Simulation summary

Task: estimate the r2SCAN result for orthorhombic Ge3 Pt2 Si1 Ti4 [Amm2].
Answer: volume 15.5 Å³/atom

Task: estimate the PBEsol result for Cr2GaC [R3m].
Answer: volume 10.7 Å³/atom

Q: What does PBEsol give for monoclinic As2 S1 Sc3 [C2/c]?
A: The volume is 19.0 Å³/atom.

Task: estimate the MACE-MPA-0 (machine-learned potential) result for orthorhombic Fe3 Pt3 V2 [C222].
Answer: volume 13.6 Å³/atom

Task: estimate the PBEsol result for cubic Ir1 Mo1 Ta1 Ti1 [F-43m].
Answer: volume 15.4 Å³/atom

Task: estimate the HSE06 result for ZrS2 [P21/m].
Answer: volume 20.3 Å³/atom

Q: What does r2SCAN give for tetragonal Be2 Se1 Te1 [I-42d]?
A: The volume is 19.8 Å³/atom.

Q: What does r2SCAN give for LiIn2BiSeS [Imm2]?
A: The volume is 28.7 Å³/atom.

Q: What does PET-MAD-S 1.6 (machine-learned potential) give for monoclinic Hg1 Pb2 Sn1 Te4 [P2/m]?
A: The volume is 32.8 Å³/atom.

Task: estimate the r2SCAN+D3(BJ) result for monoclinic S4 Te1 Zr1 [P2/m].
Answer: volume 23.8 Å³/atom

Q: What does SevenNet-l3i5+D3(BJ) (machine-learned potential) give for Sn3S4Se2 [C2/m]?
A: The volume is 23.9 Å³/atom.

Task: estimate the PBEsol result for Lu2MoWN6 [R3].
Answer: volume 11.9 Å³/atom

Q: What does PBEsol give for YScAl2N4 [R3m]?
A: The volume is 10.5 Å³/atom.

Task: estimate the MACE-MPA-0 (machine-learned potential) result for Rh3NiGa2 [P-3m1].
Answer: volume 13.5 Å³/atom

Q: What does SOGGA give for tetragonal Al1 W1 [P4/nmm]?
A: The volume is 15.2 Å³/atom.

Q: What does r2SCAN give for monoclinic Bi1 Ca1 Cl1 O2 [P2₁/m]?
A: The volume is 19.8 Å³/atom.